Ba6BiAs2Br3 (C2/m, monoclinic) by r2SCAN+rVV10 => arsenic 4s occupation number per atom 1.8, band center ε_4s − E_VBM of occupied As states -8.83 eV, arsenic 4p occupation number per atom 5.0, band center ε_4p − E_VBM of occupied As states -0.90 eV, bromine 4p occupation number per atom 5.8, band center ε_4p − E_VBM of occupied Br states -4.67 eV
MnPd6Sb (P4/mmm, tetragonal) by r2SCAN meta-GGA => manganese 3d occupation number per atom 5.4, occupied Mn 3d band center relative to the Fermi level -2.99 eV, palladium 4d occupation number per atom 9.4, occupied Pd 4d band center relative to the Fermi level -2.69 eV, antimony 5s occupation number per atom 1.6, occupied Sb 5s band center relative to the Fermi level -9.80 eV
C12H14BiBr5N2 (P21/c, monoclinic) by r2SCAN+rVV10 => bismuth 6p occupation number per atom 1.7, band center ε_6p − E_VBM of occupied Bi states -2.98 eV, carbon 2p occupation number per atom 2.8, band center ε_2p − E_VBM of occupied C states -5.59 eV, bromine 4p occupation number per atom 5.5, band center ε_4p − E_VBM of occupied Br states -1.17 eV
kappa-phase Zr9Mo4Fe by r2SCAN meta-GGA => zirconium 4d occupation number per atom 3.0, occupied Zr 4d band center relative to the Fermi level -1.57 eV, molybdenum 4d occupation number per atom 5.3, occupied Mo 4d band center relative to the Fermi level -2.05 eV, iron 3d occupation number per atom 6.9, occupied Fe 3d band center relative to the Fermi level -1.87 eV
C10H12N2O5S (P21, monoclinic) by r2SCAN+rVV10 => carbon 2p occupation number per atom 2.7, band center ε_2p − E_VBM of occupied C states -4.42 eV, hydrogen 1s occupation number per atom 0.6, band center ε_1s − E_VBM of occupied H states -5.63 eV, oxygen 2p occupation number per atom 4.7, band center ε_2p − E_VBM of occupied O states -3.34 eV
NaCr(SeO4)2 (C2/m, monoclinic) by r2SCAN meta-GGA => chromium 3d occupation number per atom 4.0, band center ε_3d − E_VBM of occupied Cr states -2.04 eV, selenium 4p occupation number per atom 1.4, band center ε_4p − E_VBM of occupied Se states -6.52 eV, oxygen 2p occupation number per atom 4.9, band center ε_2p − E_VBM of occupied O states -3.44 eV
AgBiCr2O8 (I-4, tetragonal) by r2SCAN meta-GGA => silver 4d occupation number per atom 9.8, band center ε_4d − E_VBM of occupied Ag states -0.92 eV, bismuth 6s occupation number per atom 1.8, band center ε_6s − E_VBM of occupied Bi states -8.53 eV, bismuth 6p occupation number per atom 1.1, band center ε_6p − E_VBM of occupied Bi states -4.72 eV
AcNpO4 (C2/c) by r2SCAN+U => neptunium 5f occupation number per atom 3.6, band center ε_5f − E_VBM of occupied Np states -1.81 eV, oxygen 2p occupation number per atom 4.6, band center ε_2p − E_VBM of occupied O states -2.95 eV
CoNi2Zn4 (I4/mmm) by r2SCAN meta-GGA => cobalt 3d occupation number per atom 8.2, occupied Co 3d band center relative to the Fermi level -1.60 eV, nickel 3d occupation number per atom 9.1, occupied Ni 3d band center relative to the Fermi level -1.80 eV, zinc 3d occupation number per atom 10, occupied Zn 3d band center relative to the Fermi level -7.30 eV
zircon-type samarium arsenate by r2SCAN meta-GGA => oxygen 2p occupation number per atom 4.9, band center ε_2p − E_VBM of occupied O states -1.88 eV
K3TaBr8 (P63mc, hexagonal) by r2SCAN+rVV10 => potassium 3p occupation number per atom 6.0, band center ε_3p − E_VBM of occupied K states -12.76 eV, tantalum 5d occupation number per atom 3.4, bromine 4p occupation number per atom 5.4, band center ε_4p − E_VBM of occupied Br states -2.18 eV
CsInO2 (Pna21, orthorhombic) by r2SCAN meta-GGA => cesium 5p occupation number per atom 5.9, band center ε_5p − E_VBM of occupied Cs states -6.92 eV, indium 5s occupation number per atom 0.6, band center ε_5s − E_VBM of occupied In states -3.98 eV, indium 5p occupation number per atom 0.9, band center ε_5p − E_VBM of occupied In states -2.37 eV
Ni2InGa5 (Immm) by r2SCAN meta-GGA => gallium 4s occupation number per atom 1.1, occupied Ga 4s band center relative to the Fermi level -6.61 eV, gallium 4p occupation number per atom 2.1, occupied Ga 4p band center relative to the Fermi level -4.36 eV
La3Co2Sn7 (Cmmm, orthorhombic) by r2SCAN meta-GGA => lanthanum 5d occupation number per atom 2.3, occupied La 5d band center relative to the Fermi level -2.35 eV, lanthanum 4f occupation number per atom 0.2, occupied La 4f band center relative to the Fermi level -1.36 eV, cobalt 3d occupation number per atom 8.0, occupied Co 3d band center relative to the Fermi level -1.59 eV
AgCo2Te4 (Fd-3m, cubic) by r2SCAN meta-GGA => tellurium 5p occupation number per atom 4.3, occupied Te 5p band center relative to the Fermi level -3.42 eV
Cu3Ag (Pmmm, orthorhombic) by r2SCAN meta-GGA => copper 3d occupation number per atom 9.8, occupied Cu 3d band center relative to the Fermi level -2.81 eV, silver 4d occupation number per atom 9.8, occupied Ag 4d band center relative to the Fermi level -5.26 eV
CrPt6Sn (P4/mmm, tetragonal) by r2SCAN meta-GGA => chromium 3d occupation number per atom 4.9, occupied Cr 3d band center relative to the Fermi level -2.00 eV, platinum 5d occupation number per atom 9.0, occupied Pt 5d band center relative to the Fermi level -3.50 eV, tin 5s occupation number per atom 1.4, occupied Sn 5s band center relative to the Fermi level -8.34 eV
Rb3LuSb2O6 (P-3m1, trigonal) by r2SCAN meta-GGA => antimony 5s occupation number per atom 1.3, band center ε_5s − E_VBM of occupied Sb states -6.61 eV, antimony 5p occupation number per atom 1.8, band center ε_5p − E_VBM of occupied Sb states -3.23 eV, oxygen 2p occupation number per atom 5.1, band center ε_2p − E_VBM of occupied O states -2.21 eV
Rb2HfSb2O6 (C2/m, monoclinic) by r2SCAN+rVV10 => antimony 5p occupation number per atom 1.7, band center ε_5p − E_VBM of occupied Sb states -3.23 eV, oxygen 2p occupation number per atom 5.1, band center ε_2p − E_VBM of occupied O states -2.29 eV
LaMgIn (P-62m) by r2SCAN meta-GGA => lanthanum 5d occupation number per atom 2.2, occupied La 5d band center relative to the Fermi level -1.66 eV, lanthanum 4f occupation number per atom 0.1, occupied La 4f band center relative to the Fermi level -1.03 eV, indium 5s occupation number per atom 1.3, occupied In 5s band center relative to the Fermi level -5.59 eV
HfTiMnCo (F-43m, cubic) by r2SCAN meta-GGA => hafnium 5d occupation number per atom 3.3, occupied Hf 5d band center relative to the Fermi level -2.42 eV, titanium 3d occupation number per atom 2.9, occupied Ti 3d band center relative to the Fermi level -1.96 eV, manganese 3d occupation number per atom 6.1, occupied Mn 3d band center relative to the Fermi level -1.31 eV
Ra3Hf2Se7 (I4/mmm, tetragonal) by r2SCAN+rVV10 => hafnium 5d occupation number per atom 2.8, selenium 4p occupation number per atom 5.0, band center ε_4p − E_VBM of occupied Se states -2.12 eV
Sc2Mo4In3C3 (C2/c) by r2SCAN meta-GGA => indium 5p occupation number per atom 2.2, occupied In 5p band center relative to the Fermi level -3.22 eV, carbon 2p occupation number per atom 3.2, occupied C 2p band center relative to the Fermi level -4.63 eV
RbOsO4 (I41/a, tetragonal) by r2SCAN meta-GGA => rubidium 4p occupation number per atom 6.0, band center ε_4p − E_VBM of occupied Rb states -10.47 eV, osmium 5d occupation number per atom 4.8, band center ε_5d − E_VBM of occupied Os states -7.27 eV, oxygen 2p occupation number per atom 4.7, band center ε_2p − E_VBM of occupied O states -4.77 eV